First-principles data

crystal	case	method	remark	q_Bader(Cu) [e]	Q_Bader(ligands, total) [e]	outward relaxation of the Cu atom [angstrom]	d_min(Cu–surface) [angstrom]	no. of Cu-surface bonds left
(110) facet of CuCl	top Cu atom (originally bonded to 3 Cl) carrying 2 SMe2, 1.60 nm² supercell	r2SCAN+rVV10	the whole slab distorted, so it may not be the real surface	0.58	0.28	1.80	2.38	2